First-principles data

Formula  Case  Theory  Remark  Band centre of the second-lowest Ti d impurity band in the conduction band above the VBM [eV]  Bottom of the second-lowest titanium d level in the conduction band above the valence band edge [eV]  Maximum energy of the second-lowest Ti d level within the conduction band above the VBM [eV]  Filling of the second-lowest Ti d level in the conduction band [%]  Ti character of the second-lowest Ti d resonance in the conduction band [%]
Zn2SnO4 (P4122) with Ti on 25% of the Sn sites (3.1×10²¹ cm⁻³)  periodic array of neutral dopants, at the undoped r2SCAN lattice, no spin-orbit coupling  LAK on r2SCAN geometries  not checked against measurements  5.80  4.93  6.36  0.0  51